First-principles data

r2SCAN + T-matrix and Boltzmann transport predicts that a H-on-As substitution (H_As) in zinc-blende gallium arsenide (neutral, H relaxed off the site, like an interstitial beside a vacancy, 1e20 defects/cm³) (remark: this method missed its lab check; rough, as an atom is too loosely held to be harmonic) has a κ_lat at room temperature with boundary scattering (L = 20 nm) of 4.39 W/(m·K), a κ_lat at room temperature with boundary scattering (L = 100 nm) of 6.66 W/(m·K) and a κ_lat at room temperature with boundary scattering (L = 1000 nm) of 8.75 W/(m·K).

r2SCAN+rVV10 gives an unsupported 8-cation-layer (011) slab cleaved from ferroelectric o-HfO2 (Pca21) (polar axis c, with 4 H2O taken up on each face and 1 × (H⁺ taken off on the positive face and H⁺ added on the negative face) per 37 Å² cell) (remark: not checked against measurements) a mean Bader charge of H2O bound to no cations (at the polarization's negative face) of 0.00 e, an average bond length of H2O coordinated to 1 cation on the negatively polarized surface of 2.35 Å and a mean Bader charge on H2O bonded to 1 cation at the negative polar face of 0.00 e.

HSE06 on r2SCAN geometries gives a Ga atom (bonded to 6 O; 3.94 Å from the defect) at an O vacancy holding one H (charge +1; as H on metal; the missing O was bonded to 3 In and 1 Ga; nearest metals Ga at 1.9 Å, In at 2.2 Å, In at 2.5 Å, In at 2.8 Å and In at 3.2 Å) in a-InGaO (In:Ga = 1:1) (remark: such values missed their lab check; a learned potential made the glass) a quadrupole interaction constant C_Q of the ⁷¹Ga nucleus of -15.6 MHz.

r2SCAN predicts that the extrinsic SF on (0001) in hexagonal scandium (Sc) [P63/mmc] (remark: not checked against measurements) has a planar fault energy of 299 mJ/m² and an unrelaxed fault energy of 315 mJ/m².

ωB97M-V//ωB97X-D3(BJ) gives the post-reaction complex of the gas-phase protolysis InF3 + HCl → InClF2 + HF (singlet) (remark: not checked against measurements) a ΔH(298 K) relative to separated reactants of -118.1 kJ/mol.

B3LYP-D4/C-PCM with 12 explicit outer waters predicts that [Ni(CH3O3S)(H2O)5]⁺(aq) (octahedral, triplet, ligand bound by 1 sulfuryl O; ligand, in any protonation state: methanesulfonate) has a mean bond length from Ni to the ligand's sulfuryl O of 2.108 Å, a mean Ni–O(water) bond distance of 2.096 Å, a number of hydrogen bonds accepted from the solute by outer-shell water molecules of 9 and a number of H-bonds accepted from outer-shell waters of 6.

r2SCAN with HSE06 band edges gives interstitial B in Si2CN4 [Aea2] (remark: a lower state may be missing; the host's gap may be too narrow) a (+/0) thermodynamic transition level above the valence band edge of 2.82 eV, a (+/0) thermodynamic transition level below the conduction band edge of 2.95 eV, a (0/-) thermodynamic transition level above the valence band edge of 3.52 eV, a (0/-) thermodynamic transition level below the conduction band edge of 2.26 eV, a (-/2-) thermodynamic transition level above the valence band edge of 4.08 eV and a (-/2-) thermodynamic transition level below the conduction band edge of 1.70 eV.

r2SCAN predicts that a Ga atom (bonded to 4 O; 3.50 Å from the defect) at an O vacancy holding one H (charge +1; as H on metal; the missing O was bonded to 3 Ga; nearest metals Ga at 1.7 Å, Ga at 2.5 Å, Ga at 2.6 Å, Ga at 3.6 Å and Ga at 3.6 Å) in non-crystalline Ga2O3 (remark: not checked against measurements; a learned potential made the glass; includes a lasting rearrangement of the glass; without the cell's charged background, about 0.2 eV higher per unit of positive charge; with the core hole its sign may differ) has a Ga 1s binding energy shift in the initial-state approximation, relative to the Ga mean in the pristine film of 0.08 eV and an initial-state gallium 1s core-electron binding energy minus that of the same atom without the defect of 0.18 eV.

HSE06 predicts that an oxygen vacancy in a stack of (010)-oriented monoclinic ZrO2 between two TiN(001) electrodes (7.2 Å from the electrode's outer plane at interface 1, in the monoclinic ZrO2, at a site bonded to 3 Zr, 9.2×10¹³ per cm²) (remark: one site in one model; includes a wider rearrangement of the stack; not checked against measurements) has a defect formation energy at the electrode Fermi level, referenced to O2 molecules of 5.91 eV, an energy change on transferring O from this site to a pre-existing N vacancy in the gate metal (negative if favorable) of 1.93 eV and a ΔE_seg of O from this site to the nearer interface (negative = favourable) of 0.57 eV.

PBE0-D3(BJ)/SMD//B3LYP-D4 gives aqueous-phase Si–N bond breaking by H3PO4 in silicon nitride modeled by the Si(NH2)3-NH2 cluster (3 further explicit waters, etchant at 1 mol/L, associative path) (remark: this method missed its lab check) a G_rel of the reactant complex (RC) at 25 °C, with the infinitely separated reactants set to zero of -28.3 kJ/mol, a Gibbs free energy of the first transition state (Si-O bond formation and H transfer) relative to the separated reactants at 25 °C of -4.7 kJ/mol, a relative free energy ΔG of the adduct IM1 at 25 °C (separated reactants taken as zero) of -90.5 kJ/mol, a ΔG(separated reactants → adduct Int2) at 25 °C of -90.2 kJ/mol, a G_rel of the 2nd TS (2 H transfers, T = 25 °C, zero at isolated reactants) of -66.1 kJ/mol and a ΔG(INT3, adduct) vs. separated reactants at 25 °C of -73.6 kJ/mol.

transition-state theory on rev-vdW-DF2//r2SCAN+rVV10 predicts that the reaction C5H15N2OSi* + H* → C5H16N2OSi at a full inhibitor layer of tris(dimethylamino)(methyl)silane (bound by SiMe(NMe2)3 + H* → SiC5H15N2* + C2H7N; 1.8 per nm²) on amorphous Al2O3 with 7.2 OH/nm² (1.11 nm² cell) (remark: r2SCAN+rVV10 missed its lab check on layers' densities and losses; one patch of a glass that a learned potential made; the slab has a lower form) has an Arrhenius parameter E_a for the forward rate constant at 250 °C of 0.58 eV, a decadic logarithm of the rate constant for the forward step in s⁻¹ at 250 °C of 8.4, a log10 of the backward rate constant (s⁻¹) at 250 °C of 12.6, an E_a for desorption of the gaseous product (Arrhenius, 250 °C) of 0.99 eV and a log10 k in s⁻¹ for the product desorption step at 250 °C of 9.3.

r2SCAN+rVV10 predicts that CH2F2 adsorbed on Ru(0001), with a quarter layer of O in hcp hollows (2×2) (coverage 0.99 per nm², intact) has a distortion energy of the surface on adsorption of 0.01 eV, an E(adsorbate in adsorbed geometry) − E(relaxed free adsorbate) of 0.04 eV, an interaction energy of the deformed adsorbate and surface of -0.57 eV, a nonlocal dispersion contribution to the adsorption energy of -0.22 eV, an adsorption-induced change in zero-point energy of 0.02 eV and a largest harmonic wavenumber of the adsorbed species of 3139 cm-1.

ωB97M-V//ωB97X-D3(BJ) gives gaseous GaCl2I (name: dichloroiodogallium) (remark: not checked against measurements) an adiabatic ionization energy of 9.79 eV and an electron affinity (adiabatic) of 2.01 eV.

rev-vdW-DF2 predicts that PF3-covered Rh(111) (1.01 nm² cell) (remark: a forced packing, past saturation) has a work function at an adsorbate density of 7.0 nm⁻² of 5.69 eV and a layer-averaged Bader charge of the adsorbates at a surface density of 7.0 nm⁻² of 0.07 e.

harmonic transition-state theory on rev-vdW-DF2 predicts that the bimolecular surface reaction of Zn(C2H5)2F and MoOF3 adsorbates to MoO(C2H5)F3 and Zn(C2H5)F adsorbates on the (110) face of molybdenum (remark: this method missed its lab check on barriers; the barrier may be far too high, as the path may not begin at the reactant's lowest pose; only an estimate, as no saddle converged) has a log10 of the backward rate constant in site⁻¹ s⁻¹ at 300 °C and unit coverages of 2.9.

r2SCAN predicts that an O atom (bonded to 4 Zn; 3.49 Å from the defect) at an O vacancy (charge 0; the missing O was bonded to 2 In and 2 Zn; nearest metals Zn at 2.1 Å, In at 2.3 Å, Zn at 2.3 Å, In at 2.5 Å and Zn at 2.9 Å) in amorphous InGaZnO_x (In/Ga/Zn molar ratio 5/1/6) (remark: such values missed their lab check; a learned potential made the glass; it may ionize in a larger cell) has a ¹⁷O quadrupolar coupling constant C_Q of -3.40 MHz and a η (EFG) of 0.55.

PBE0-D3(BJ)/SMD//B3LYP-D4 predicts that the aqueous oxidation of the Si-Si bond of SiH(OSiH3)(SiH3)-SiH3 (a cluster model of silicon's native oxide) by H2O2 (3 further explicit waters, etchant at 1 mol/L, multistep oxidation) (remark: this method missed its lab check) has a G_rel of the reactant complex (RC) at 25 °C, with the infinitely separated reactants set to zero of 27.3 kJ/mol, a G_rel of the intermediate (adduct, 25 °C, separated reactants as reference) of 72.9 kJ/mol, a Gibbs free energy of TS2 (Si–O bond formation, Si–Si and O–O bond cleavage, 2 H transfers) relative to the separated reactants at 25 °C of 81.2 kJ/mol and a G_rel of the product complex (25 °C, reference: infinitely separated reactants) of -473.0 kJ/mol.

r2SCAN with half a core hole gives an O atom (of a hydroxyl; neighbours Ga at 1.81 Å (which has 4 O), Zn at 1.96 Å (4 O); H at 1.034 Å; 1.03 Å from the defect) at interstitial H (charge +1; as a hydroxyl; nearest metals Ga at 2.2 Å, Zn at 2.3 Å, Zn at 2.4 Å, In at 3.1 Å and Ga at 3.1 Å) in amorphous InGaZnO4 with a low mass density of 4.75 g cm⁻³ (remark: such values missed their lab check; a learned potential made the glass; includes a lasting rearrangement of the glass) an oxygen K-edge absorption threshold shift ΔE relative to the same atom in the absence of the defect of 1.51 eV and a defect-induced shift of the same atom's O K-edge absorption centroid of 1.34 eV.

scalar-relativistic Hartree-Fock gives an isolated pair of neutral Be and Zn atoms (lowest electronic state found, classical scattering by the repulsive part of the potential, by centre-of-mass energy) (remark: not checked against measurements) a momentum-transport cross section for collisions at 100 eV of 1.80 Å², a momentum-transport cross section for collisions at 300 eV of 0.952 Å², a momentum-transport cross section for collisions at 1000 eV of 0.396 Å² and a momentum-transport cross section for collisions at 3000 eV of 0.156 Å².

PBE0-D3(BJ)//ωB97X-D3(BJ) gives the gas-phase dissociative electron attachment e⁻ + TaO2F → TaO2 + F⁻ (remark: not checked against measurements) a reaction threshold energy from thermochemistry at 0 K of 2.60 eV.

ωB97M-V//ωB97X-D3(BJ) predicts that the gas-phase dissociation ZnEt(OEt)⁻ → ZnEt + OEt⁻ (remark: not checked against measurements; the ion is at best metastable) has a 0 K dissociation energy of 1.95 eV.

a mean-field microkinetic model on r2SCAN+rVV10//rev-vdW-DF2 (worse than guessing on published processes) predicts that thermal ALD, film: TaSi2, starting surface: TaSi2(10-12), Si-terminated, pulse sequence: TaBr5, SiH4 (doses: 10 Pa for 2 s then 100 Pa for 10 s, with 5 s purges) (remark: this model missed its lab check; some by-products' volatility is assumed; saturation is unsure, as dense layers rebuild the surface; no growth of TaSi2; that may be false, as this functional puts deposition too far uphill) has a net growth per cycle (GPC) of Si at 200 °C of 0.013 atoms/nm², a net growth per cycle (GPC) of Ta at 200 °C of 0.0065 atoms/nm², a net growth per cycle (GPC) of Si at 300 °C of 0.082 atoms/nm² and a net growth per cycle (GPC) of Ta at 300 °C of 0.041 atoms/nm².

scalar-relativistic CCSD(T) predicts that an isolated pair of neutral Y and Sb atoms (lowest electronic state found, head-on collision, by centre-of-mass energy) (remark: not checked against measurements) has a minimum interatomic separation R_min in a collision at 3000 eV of 0.4932 Å.

r2SCAN-D4//ωB97X-D3(BJ) predicts that the gas-phase protolysis Zn(C2H5)2 + CH3CH(CH3)OH → Zn(CH3CH(CH3)O)(C2H5) + C2H6 (remark: the same calculation in ωB97M-V missed its lab check on activation energies) has an enthalpy barrier at 298 K with respect to the free reactants on the singlet potential energy surface of 40.3 kJ/mol.

ωB97M-V//ωB97X-D3(BJ) gives the gas-phase dissociation Ta(O)Me3⁺ → Ta(O)Me2⁺ + CH3 (remark: not checked against measurements) a 0 K dissociation energy of 1.24 eV.

HSE06 on r2SCAN+rVV10 geometries gives a rutile (101) TiO2/ZrO2 SL (1 and 1 cation planes in turn, stress-free, space group Pc) (remark: not checked against measurements) a calculated energy gap of 4.1 eV.

r2SCAN+rVV10//rev-vdW-DF2 predicts that solid Nb(C9H20N3)(NMe2)4 (C9H20N3 has SMILES CCN=C([N-]C(C)(C)C)N(C)C) (molecular crystal, space group P21/c, 4 formula units per primitive cell, hypothetical packing copied from the Ta analogue) (remark: the same calculation in rev-vdW-DF2 missed its lab check on differences between like compounds; melting and decomposition are ignored) has a decadic logarithm of the saturation pressure p_sat in Pa at 25 °C of -5.9, a decadic logarithm of the saturation pressure p_sat in Pa at 125 °C of -0.2, a decadic logarithm of the saturation pressure p_sat in Pa at 175 °C of 1.6, a decadic logarithm of the saturation pressure p_sat in Pa at 225 °C of 3.1 and a temperature at which the vapour pressure of the solid reaches 1 Torr of 463 K.

one-shot HSE06 on r2SCAN+rVV10 orbitals and geometries gives a free-standing (101) film of 2 cation layers cut from rutile (P42/mnm) TiO2 (bare) (remark: not checked against measurements; one-shot gaps come out too wide in this compound; the k-mesh can miss a band edge) an electron affinity E_vac − E_C (bulk E_C, avg. of both faces) of 3.42 eV.

LAK on r2SCAN geometries predicts that a Ga atom (neighbours O at 1.87, 1.88, 1.89, 1.99 and 2.12 Å; nearest metal Zn at 2.88 Å; 2.62 Å from the defect) at interstitial H (charge 0; as H on metal; nearest metals Zn at 2.0 Å, Ga at 2.1 Å, Ga at 2.6 Å, Ga at 2.9 Å and Ga at 3.2 Å) in amorphous In-Ga-Zn oxide (In:Ga:Zn = 1:4:1) (remark: a learned potential made the glass; the isotropic part lacks core polarization; this form is never the stable one in HSE06) has a ⁶⁹Ga Fermi-contact hyperfine constant of -31.4 MHz, a principal ⁶⁹Ga hyperfine coupling constant of smallest magnitude of -30.6 MHz, a gallium-69 principal hyperfine parameter A of intermediate magnitude of -31.0 MHz and a largest-magnitude ⁶⁹Ga A-tensor principal component of -32.6 MHz.

r2SCAN predicts that a pair made of a substitutional Au atom and a substitutional N atom (Au_Si–N_Si) in silicon-I (charge 0, C3v symmetry, local vibrational mode: the only one, 2-fold degenerate) (remark: the ground state's spin is unsure; another spin is lower in r2SCAN) has a harmonic frequency of 645 cm-1, a harmonic frequency calculated in the 64-atom host supercell with one k-point of 630 cm-1 and a ν̃_harm (¹⁴N → ¹⁵N at the defect's N) of 629 cm-1.

CCSD(T)//ωB97X-D3(BJ) predicts that gaseous Ti(SH)2 (name: bis(sulfanyl)titanium) (remark: not checked against measurements) has an IP_vert of 7.72 eV and an adiabatic ionization energy of 7.48 eV.

r2SCAN with semicore states gives an In atom (bonded to 6 O at 2.03 to 2.64 Å) in amorphous InGaZnO_x (In/Ga/Zn molar ratio 10/1/1) (defect-free, quenched sample 3) (remark: such values missed their lab check, which had only other elements; a learned potential made the glass) a ¹¹⁵In quadrupolar coupling constant C_Q of -288 MHz.